1T-Se2Sn (P-3m1, No. 164), uniaxial ε_[11-20] = +1.5%, ε⊥ = 0 by HSE06@PBE -> calculated smallest direct gap 1.316 eV; vs expt.: unstrained Se2Sn (CdI2 type (C6), P-3m1): smallest direct gap = 1.62 eV (direct transition, optical absorption)
La2O3 (Pbcn, No. 60) by r²SCAN -> calculated smallest direct gap 4.455 eV; vs expt.: La2O3 (C-form, Ia-3): optical gap = 5.6 eV (film, onset of strong absorption, UV absorption edge)
Hf3N2O3 (Cmcm, No. 63) by PBE0@PBE -> calculated smallest direct gap 5.581 eV
layered hexagonal NSc by PW91 -> calculated smallest direct gap 1.146 eV; vs expt.: NSc (rock-salt, Fm-3m): smallest direct gap = 2.1 eV